First-principles data

DFT (PBEsol) run on Mo2Cr [I4/mmm], (110) surface, 10.9 Å film (remark: doubtful) finished: DOS near E_F (about ±0.2 eV) = 0.857 states/eV per atom
DFT-LDA run on WMoN2 [P3m1], (11-20) surface, 5.8 Å film (remark: doubtful: it includes the strain energy of another functional's geometry) finished: surface energy per unit area = 1.88 J/m^2
DFT (PBE) run on rhombohedral SnNiSb2 [R3m], (11-20) face, 8.3 Å thick layer finished: workfunction = 4.46 eV
r2SCAN meta-GGA run on monoclinic ordered NbAs0.75P0.25 [C2] finished: a = 4.847 Å, lattice constant b = 11.68 Å, cell length c = 4.847 Å
r²SCAN+rVV10 run on hexagonal W3NbSe8 [P-6m2], neutral W vacancy (site 2 of 2), simulation box of 36 atoms finished: average outward displacement of the defect's nearest neighbors = 0.031 Å, largest atomic shift in the host crystal = 0.058 Å
DFT (PBEsol) run on TiCoNiSi2 [I-4m2] finished: calculated band gap E_g = 0.00 eV
DFT-LDA run on orthorhombic ordered TaAs0.5P0.5 [Imm2] finished: DOS near E_F (about ±0.4 eV) = 0.208 states/eV per atom
PET-MAD-S 1.6 (machine-learned potential) run on cubic CuPd2Li [Fm-3m], (110) face, 8.5 Å thick layer finished: surface energy per unit area = 1.40 J/m^2
DFT-LDA run on rutile stannic oxide [P4_2/mnm], (100) face, 4.8 Å thick layer finished: ionisation energy = 8.12 eV [experiment: SnO2 (P42/mnm): ionisation energy 8.6 eV]
r2SCAN meta-GGA run on tetragonal BiMgK [P4/nmm], neutral Mg vacancy, 24-atom simulation cell, with respect to the elemental phases finished: formation energy E_f = 2.26 eV
PET-OMat-S (machine-learned potential) run on monoclinic AlSc2B5N8 [Cm] finished: highest Γ-point phonon frequency of the simulation cell = 1314 cm^-1
DFT (PBE) run on monoclinic ordered RuGe0.5Si0.5 [P2_1], (100) face, 9.6 Å thick layer finished: average nearest-neighbour interatomic distance = 2.450 Å, vertical distance between the film's topmost and bottommost nuclei = 8.158 Å, minimum distance between any two atoms = 2.392 Å
r2SCAN meta-GGA run on B19 IrMo, (001) face, 9.6 Å thick layer finished: workfunction = 5.06 eV
HSE06 hybrid DFT run on trigonal GeSSe [P3m1], two-dimensional crystal, layer count 2 (remark: doubtful: the step to a band edge, which was taken from another method's bands, may not hold here) finished: ionisation energy = 6.46 eV
DFT-LDA run on monoclinic SnSi2Ge3 [Cm], neutral Ge vacancy (site 4 of 4), 36-atom simulation cell, with respect to the elemental phases (remark: doubtful: it includes the strain energy of another functional's geometry) finished: formation energy E_f = 3.35 eV
DFT (PBE) run on orthorhombic ZrYbSi2 [Amm2], (010) face, 4.1 Å thick layer finished: workfunction = 3.56 eV
DFT (PBE) run on rock-salt InN [Fm-3m], (001) surface, 7.1 Å film finished: surface energy per unit area = 0.75 J/m^2
PBE0@PBE run on tetragonal lithium nitride hydride (Li4NH) [I4_1/a], (001) face, 7.4 Å thick layer finished: ionisation energy = 3.58 eV
DFT (PBEsol) run on GaAlAsSb [R3m], (11-20) surface, 6.3 Å film (remark: doubtful) finished: workfunction = 4.93 eV
PBE+D3(BJ) run on trigonal MoNbS2Se2 [P3m1], As dopant on a Se site (next to 3 Mo), 1 of 8 replaced finished: ΔE_sub = 1.40 eV
optB88-vdW run on orthorhombic ZrWSi2 [Pmc2_1], (010) face, 14.9 Å thick layer finished: workfunction = 3.77 eV
r²SCAN+D3(BJ) run on monoclinic ordered BiI0.75Br0.25 [Cm] finished: electron effective mass m* = 0.21 mₑ
DFT-LDA run on orthorhombic zirconium disilicide (ZrSi2) [Cmcm], Ga dopant on a Si site (next to 4 Si and 4 Zr), (001)-oriented, in-plane biaxial strain of +1.2%, 1 of 20 sites doped (remark: doubtful: it includes the strain energy of another functional's geometry) finished: ΔE_sub = -0.08 eV
r²SCAN+rVV10 run on orthorhombic MnLaSi2 [Cmcm], (001) face, 10.0 Å thick layer (remark: doubtful) finished: workfunction = 3.71 eV